Computed values

Hf4C3As [P63/mmc]
functional: DFT-r2SCAN
mean Bader basin volume (Hf): 11.8 Å³
mean Bader basin volume (C): 14.4 Å³
mean Bader basin volume (As): 22.4 Å³

Tl3Tb2HoSe6 [C2/m]
functional: r2SCAN+rVV10
nearest neighbours (Ho–Se): 2.85 Å
nearest neighbours (Tb–Se): 2.87 Å
nearest neighbours (Tl–Se): 3.28 Å

CaAu2F12 [P-4m2]
functional: r2SCAN+rVV10
field gradient Vzz (Ca): -0.59 ×10²¹ V/m²
field gradient's asymmetry (Ca): 0.00
quadrupole coupling size (Ca): 0.580 MHz
highest NQR line (Ca): 0.124 MHz

TlMnInI4 [P21/m]
functional: r2SCAN+U+rVV10
hole mass (at 4° from the normal to the ab plane): 0.44 m_e
hole mass (at 4° from a): 0.66 m_e
hole mass (along b): 1.9 m_e

Ti3Si4 [Cmcm]
functional: DFT-r2SCAN
reflectance (450 nm): 48 %
reflectance (550 nm): 51 %
reflectance (633 nm): 54 %
reflectance (650 nm): 54 %

RaLaCuS3 [Cmcm]
functional: r2SCAN+rVV10
electrons per atom (filled shells, La 5d): 1.9
electrons per atom (filled shells, La 4f): 0.2
band centre from the valence band top (filled shells, La 4f): -1.43 eV
electrons per atom (filled shells, Cu 3d): 9.8
band centre from the valence band top (filled shells, Cu 3d): -1.46 eV
electrons per atom (filled shells, S 3p): 5.0

MnONH [R3m]
functional: DFT-HSE06
theoretical least direct gap: 3.52 eV

Ba2HgZnO2Se2 [P3m1]
functional: DFT-r2SCAN
field gradient Vzz (Zn): -8.28 ×10²¹ V/m²
field gradient's asymmetry (Zn): 0.00
quadrupole coupling size (Zn): 24.4 MHz
highest NQR line (Zn): 7.33 MHz

CsTlHg2Se4 [I222]
functional: r2SCAN+rVV10 shifted to the HSE06 gap
refractive index at long wavelengths: 2.53
electronic permittivity: 6.41
refractive index at 589 nm: 2.89
birefringence at long wavelengths: 0.447
birefringence at 589 nm: 0.589
onset of direct absorption at 1 per μm: 2.26 eV

AgScSe2 [P212121]
functional: r2SCAN shifted to the HSE06 gap
refractive index at 589 nm (along a): 3.47
refractive index at 589 nm (along b): 3.61
refractive index at 589 nm (along c): 3.44

Ca2InGa3Al4 [P-4m2]
functional: DFT-r2SCAN
formation energy: -0.32 eV per atom

YFeO3 [P63/mmc]
functional: r2SCAN+U
bulk over shear modulus: 2.38
longitudinal sound speed: 7.33 km/s
transverse sound speed: 3.80 km/s
mean sound speed: 4.26 km/s
Debye temperature: 544 K
minimum lattice thermal conductivity: 1.5 W/(m K)
experiment: YFeO3 (Pnma): longitudinal speed of sound = 6.9 km/s (single crystal), transverse speed of sound = 4.1 km/s (single crystal, 298 K)

Ba8IrAgAu2 [P2/m]
functional: DFT-r2SCAN
electrons per atom (filled shells, Au 5d): 9.9
band centre from the Fermi level (filled shells, Au 5d): -4.85 eV

MnGe6Se8 [R-3]
functional: r2SCAN+rVV10
mean Bader charge (Mn): 1.17 e
mean Bader charge (Ge): 0.64 e
mean Bader charge (Se): -0.63 e

RbNp2SbS8 [Cm], 121Sb Mössbauer spectrum
functional: r2SCAN+rVV10
isomer shift against InSb (Sb): -4.31 mm/s
quadrupole coupling (Sb): 9.54 mm/s
field gradient Vzz (Sb): -21.8 ×10²¹ V/m²
field gradient's asymmetry (Sb): 0.68

Rh2SnP [P21/c]
functional: DFT-r2SCAN
plasma frequency: 1.33 eV
rms Fermi velocity: 2.54 ×10⁵ m/s
resistivity times mean free path: 87.4 ×10⁻¹⁶ Ω m²
lowest plasma frequency: 0.83 eV
highest plasma frequency: 1.93 eV
resistivity times mean free path along best axis: 50.1 ×10⁻¹⁶ Ω m²